{"formula": "clean C54-TiSi₂(001)", "case": "surface Si atom (bonded to 2 Si and 3 Ti, and to C of the adsorbate; level with the adsorbate-free surface's top heavy atom) beside intact adsorbed COS, surface coverage 0.64 nm⁻²", "xc": "r2SCAN+rVV10", "remark": "the thin slab distorts; the surface is metastable, as it has a lower form; partly dissociated, with a bond stretched by over 18%", "shortest bond length Si-Si [Å]": 2.52, "longest bond length Si-Si [Å]": 2.55, "shortest bond length Si-Ti [Å]": 2.56, "longest bond length Si-Ti [Å]": 2.90, "bond length Si-C (to the adsorbate) [Å]": 1.87}